Computed values

compound  space group  theory  bulk modulus [GPa]
Li8Bi2PdO10  C2/m, No. 12  r²SCAN  82